DFT results

[r2SCAN meta-GGA] ZrTa5Mo6 (C2/m), neutral Zr-on-Mo antisite (14-fold site), 24-atom cell: largest shift of a host atom = 0.086 Å
[r2SCAN meta-GGA] AuAsTe (Pnma), neutral As interstitial, 24-atom cell: largest shift of a host atom = 1.075 Å
[r2SCAN meta-GGA] Ge₉Si₅ (No. 8), neutral Si self-interstitial, 42-atom cell (remark: doubtful: the result may have an error that comes from the set-up or the analysis): largest shift of a host atom = 2.400 Å
[r2SCAN meta-GGA] NbMoCr₂C₂ (No. 99), neutral Cr vacancy (site 2 of 2), 24-atom cell: largest shift of a host atom = 0.091 Å
[HSE06 hybrid DFT] K2B2Se7 (P-1), neutral Se vacancy (site 3 of 4), 44-atom cell: largest shift of a host atom = 1.320 Å
[r2SCAN meta-GGA] InGa4N5 (Cm), neutral H interstitial, 30-atom cell: largest shift of a host atom = 0.234 Å
[r2SCAN meta-GGA] YPdAl5 (P4/mmm), neutral H interstitial, 28-atom cell: largest shift of a host atom = 0.191 Å
[r2SCAN meta-GGA] KLuW2O8 (C2/c), neutral Lu interstitial, 48-atom cell: largest shift of a host atom = 0.744 Å
[r2SCAN meta-GGA] Zn₇S₅SeTe (No. 160), neutral S self-interstitial, 42-atom cell: largest shift of a host atom = 1.605 Å
[r2SCAN meta-GGA] LiHg₂AlSe₄ (No. 82), neutral Al self-interstitial, 40-atom cell: largest shift of a host atom = 0.918 Å
[r2SCAN meta-GGA] SrZnGa2Sn (Imm2), neutral Sn interstitial, 25-atom cell: largest shift of a host atom = 0.605 Å
[r2SCAN meta-GGA] elpasolite Cs₂NaInBr₆, neutral Cs self-interstitial, 30-atom cell: largest shift of a host atom = 1.552 Å
[r2SCAN meta-GGA] SrPtAu₁₁ (No. 2), neutral interstitial H, 26-atom cell: largest shift of a host atom = 0.401 Å
[r2SCAN meta-GGA] MgAg₂Cu (No. 119), neutral interstitial H, 36-atom cell: largest shift of a host atom = 0.105 Å
[r2SCAN meta-GGA] Sc₂GeSe (No. 166), neutral interstitial B, 28-atom cell: largest shift of a host atom = 0.437 Å
[HSE06 hybrid DFT] Al₆As₅Sb (No. 146), neutral Sb self-interstitial, 48-atom cell: largest shift of a host atom = 1.413 Å
[r2SCAN meta-GGA] Rb₂CdSnTe₄ (No. 121), neutral interstitial F, 32-atom cell: largest shift of a host atom = 1.107 Å
[r2SCAN meta-GGA] ordered AgSn₀.₅Ge₀.₅Te₂ (No. 42), neutral interstitial H, 32-atom cell: largest shift of a host atom = 0.642 Å
[r2SCAN meta-GGA] cesium zirconate (No. 63), neutral interstitial H, 36-atom cell: largest shift of a host atom = 0.218 Å
[r2SCAN meta-GGA] Ti₃ZnN (No. 221), neutral interstitial B, 35-atom cell: largest shift of a host atom = 0.097 Å
[r2SCAN meta-GGA] YCuS2 (P21/c), neutral H interstitial, 32-atom cell: largest shift of a host atom = 0.383 Å
[r2SCAN meta-GGA] MgTiCu₄In₂ (No. 123), neutral Cu vacancy, 32-atom cell: largest shift of a host atom = 0.098 Å
[r2SCAN meta-GGA] In₆AlSb₇ (No. 44), neutral Al self-interstitial, 28-atom cell: largest shift of a host atom = 0.134 Å
[r2SCAN meta-GGA] ScRhGaAl₄ (No. 123), neutral Ga self-interstitial, 28-atom cell: largest shift of a host atom = 2.168 Å